{"compound": "Ge-doped tetragonal ZrO2 (P42/nmc) with 9.38% of the cation sites substituted", "system": "zero stress, one Zr29Ge3O64 special quasirandom structure (SQS)", "method": "PBEsol", "remark": "not checked against measurements", "min(apc, bpc, cpc) [angstrom]": 5.044, "second-longest pseudocubic lattice parameter [angstrom]": 5.077, "long-axis lattice parameter of the pseudocubic cell [angstrom]": 5.147}
{"compound": "amorphous indium zinc oxide (5:1 In:Zn) with one O replaced by F", "method": "DD-PBE0", "remark": "a learned potential made the glass; not checked against measurements; some sites trap no further electrons; some of its traps are shallow in r2SCAN, and may ionise in a larger cell", "transition energy E(+1/-1), standard deviation over sites [eV]": 0.34}
{"compound": "Ti(NH)Br* → TiNBr* + H* on N/Ti-terminated TiN(100)", "method": "optB88-vdW//rev-vdW-DF2", "remark": "the same calculation in rev-vdW-DF2 missed its lab check; the barrier may be too low, as DFT didn't follow the whole path", "Ea from the adsorbed reactant [eV]": 0.95}
{"compound": "amorphous In-Zn-O with In:Zn = 1:3", "system": "O atom (bonded to 4 Zn; 2.69 Å from the defect) at interstitial H (charge -1; as H on metal; nearest metals Zn at 1.7 Å, Zn at 1.7 Å, Zn at 2.6 Å, In at 3.0 Å and Zn at 3.1 Å)", "method": "r²SCAN", "remark": "not checked against measurements; a learned potential made the glass; usually not the lowest form at this charge; includes a lasting rearrangement of the glass; without the cell's charged background, about 0.2 eV higher per unit of positive charge; with the core hole its sign may differ", "O 1s XPS binding energy shift (initial-state approximation) referenced to the mean of all O sites in the defect-free film [eV]": 0.39, "initial-state O 1s core-level binding energy shift relative to the same atom in the defect-free structure [eV]": -0.04}
{"compound": "S-for-Ni substitution at the (011) twin interface in MnP-type NiSi", "system": "A = 0.66 nm² per solute", "method": "r²SCAN", "remark": "not checked against measurements", "ΔW_sep per solute atom (Rice-Wang), solute at the most stable site of either fracture surface, negative for embrittlement [eV]": -3.60, "areal change in separation energy caused by the solute, for the most favorable site on either fracture surface [J/m2]": -0.87, "fracture-surface segregation energy, lowest over the sites of both surfaces, relative to substitutional solute in bulk NiSi (negative = attractive) [eV]": -3.93}
{"compound": "Ti4P3", "space_group": "I-43d, No. 220", "system": "relaxed using the r2SCAN functional", "method": "LAK + Boltzmann transport with a constant relaxation time", "remark": "the same calculation in r2SCAN missed its lab check on Hall coefficients for a constant mean free path", "ordinary RH at 295 K (low-field limit, negative if electron-like) [×10⁻¹⁰ m³/C]": -2.05}
{"compound": "clean Ru(0001)", "system": "tetrakis(dimethylamido)hafnium adsorbed on a full inhibitor layer of aniline (bound by aniline → C6H6N* + ½ H2; 1.9 per nm²), surface cell area 1.57 nm²", "method": "transition-state theory on optB88-vdW//r2SCAN+rVV10", "remark": "not checked against measurements; with estimated vibrations", "Arrhenius activation energy for molecular desorption (250 °C) [eV]": 1.28, "log10[k_des,mol (s⁻¹)] at 150 °C": 8.3, "log10[k_des,mol (s⁻¹)] at 250 °C": 11.2}
{"compound": "In-terminated InAs(001)/HfO2 heterostructure", "system": "O atom (bonded to 3 Hf at 2.13 to 2.40 Å and 1 In at 2.19 Å; 1.6 Å into the amorphous HfO2 from the interface) in a stack", "method": "PBEsol ΔSCF on HSE06 geometries", "remark": "atoms' shifts narrowly missed their lab check; one small model of the interface", "O 1s binding energy shift relative to the average inside the amorphous HfO2 [eV]": 0.07, "initial-state ΔBE(O 1s) vs. mean line in the a-HfO2 interior [eV]": 0.52, "electronic relaxation contribution to the O 1s BE shift from the average over interior oxygen atoms of the amorphous HfO2 [eV]": -0.45}